Calculated properties

Task: estimate the G₀W₀@r2SCAN + r2SCAN relaxation energies result for substitutional Be on the C site in 4H-silicon carbide (at the 2a Wyckoff position with 4 Si nearest neighbours, average distance 1.89 Å) (remark: an unsure finite-size correction; the host's gap may be too narrow; not converged with the cell's size; not checked against measurements).
Answer: transition level above valence band (+4/+3) 0.81 eV

Task: estimate the r2SCAN with HSE06 band edges result for substitutional Si on the F site in rhombohedral yttrium oxyfluoride (remark: a charge may not be stable; the host's gap may be too narrow).
Answer: transition level above valence band (-1/-2) 5.37 eV and transition level below conduction band (-1/-2) 1.27 eV

Task: estimate the HSE06 result for P on C's site in B4C (Cm) (on the 2a site with 6 B neighbours at a mean 1.74 Å) (remark: the host's gap may be too narrow; this method missed its lab check).
Answer: transition level above valence band (+1/-1) 2.99 eV and transition level below conduction band (+1/-1) 0.81 eV

Task: estimate the r²SCAN result for Nb on Si's site in diamond cubic Si (Fd-3m) (in its lowest form at each charge).
Answer: transition level above valence band (+1/0) 0.20 eV, pressure coefficient of the transition level's height above the valence band (+1/0) 58 meV/GPa and pressure coefficient of the transition level's depth below the conduction band (+1/0) -75 meV/GPa
Experimentally, Si (Fd-3m) has a defect level below the conduction band of 0.62 eV (for Nb, donor, Nb implanted, junction space-charge techniques).